DFT results

Compound  Symmetry  System  Method  Remark  Result
Hf2Pt9Bi  P4/mmm  neutral Pt vacancy (site 1 of 4), 24-atom cell  optB88-vdW  -  DOS near EF (about ±0.4 eV) 0.444 states/eV per atom
SnAlV6  Pm-3  -  PBEsol  -  DOS near EF (about ±0.4 eV) 1.403 states/eV per atom
Ga5NAs4  Imm2  neutral As-on-Ga antisite (next to 4 As), 30-atom cell  HSE06  -  DOS near EF (about ±0.4 eV) 0.107 states/eV per atom
D022 VAl3  I4/mmm  -  r2SCAN+SOC  -  DOS near EF (about ±0.4 eV) 0.247 states/eV per atom
Zn2Cu3Ta  P4/mmm  neutral Zn-site vacancy, 24-atom cell  r2SCAN  -  DOS near EF (about ±0.4 eV) 0.457 states/eV per atom
CoPt2Al4  C2/m  -  HISS  -  DOS near EF (about ±0.4 eV) 0.129 states/eV per atom
Cu3AsS2Se2  Fmm2  Ge incorporated on the As sublattice, 1 in 4  SG4  -  DOS near EF (about ±0.4 eV) 0.370 states/eV per atom
Zn3Cu2Ca  P6/mmm  -  r2SCAN-L  -  DOS near EF (about ±0.4 eV) 0.437 states/eV per atom
Hf3Cu6Ga5  C2/m  neutral Hf vacancy (12-fold site), 28-atom cell  HSE06  -  DOS near EF (about ±0.4 eV) 0.341 states/eV per atom
Sn3ZnRh4Sr2  C222  Bi incorporated on the Sn sublattice (5-fold site), 1 in 9  r2SCAN  -  DOS near EF (about ±0.4 eV) 0.471 states/eV per atom
Pd5La2Ge2  P4/mmm  -  r2SCAN  -  DOS near EF (about ±0.4 eV) 0.451 states/eV per atom
AuCu5La2  Amm2  -  r2SCAN  -  DOS near EF (about ±0.4 eV) 0.535 states/eV per atom; Hill shear modulus 22.86 GPa; isotropic Young's modulus in the Voigt–Reuss–Hill (VRH) scheme 62.50 GPa; ΔE_mix vs. P63/mmc LaAu3 and P63/mmc LaCu3 -9.217 meV per atom; Poisson's ratio (Voigt–Reuss–Hill average) 0.367; longitudinal sound velocity vl (polycrystalline) 3.594 km s⁻¹
full-Heusler Fe2MnSi  -  -  HSEsol  -  DOS near EF (about ±0.4 eV) 0.664 states/eV per atom; spin polarization around the Fermi energy -58.20 %; maximum atom-resolved spin moment 3.260 μ_B
RhV8  I4/mmm  Ti incorporated on the vanadium sublattice (next to 8 V), 1 in 24  r2SCAN+rVV10  -  DOS near EF (about ±0.4 eV) 1.115 states/eV per atom
CuNi3  Imm2  neutral Cu-site vacancy, 36-atom cell  PBEsol  -  DOS near EF (about ±0.4 eV) 1.421 states/eV per atom; spin polarization around the Fermi energy -54.16 %; net spin magnetization integrated over the cell 14.08 μ_B; maximum atom-resolved spin moment 0.598 μ_B
Ta4NbC4  I4/m  N substituting for C, 1 in 16  r2SCAN  -  DOS near EF (about ±0.4 eV) 0.325 states/eV per atom
Y2Pd3RhGe4  C222  Au substituting for Pd (4-fold site), 1 in 9  r2SCAN  -  DOS near EF (about ±0.4 eV) 0.486 states/eV per atom
GaYLa2N  P4/mmm  neutral N-site vacancy, 30-atom cell  r2SCAN+SOC  -  DOS near EF (about ±0.4 eV) 0.612 states/eV per atom
Ca4MgAg5  P4/mmm  Sn substituting for Mg, 1 in 4  r2SCAN  -  DOS near EF (about ±0.4 eV) 0.518 states/eV per atom
Rh2TiHfSi2  Pmn2_1  -  HSE06  -  DOS near EF (about ±0.4 eV) 0.517 states/eV per atom; largest normal-mode wavenumber at the simulation cell's Brillouin-zone center 406.1 cm⁻¹
Zn3IrSc4  P4/mmm  W incorporated on the Sc sublattice, 1 in 16  HSE06  -  DOS near EF (about ±0.4 eV) 0.418 states/eV per atom
BiPd4La2Sb3  P-4m2  Au incorporated on the Pd sublattice (site 2 of 3), 1 in 16  PBEsol  -  DOS near EF (about ±0.4 eV) 0.419 states/eV per atom
TiCo2Cu  P4/mmm  neutral Co vacancy, 32-atom cell  r2SCAN+rVV10  doubtful  DOS near EF (about ±0.4 eV) 0.494 states/eV per atom; spin polarization around the Fermi energy -58.59 %; net spin magnetization integrated over the cell 5.885 μ_B; maximum atom-resolved spin moment 1.282 μ_B
VWTaC3  P3m1  Cr substituting for V, 1 in 4  WC  -  DOS near EF (about ±0.4 eV) 0.490 states/eV per atom; spin polarization around the Fermi energy 2.61 %; net spin magnetization integrated over the cell 1.344 μ_B; maximum atom-resolved spin moment 1.719 μ_B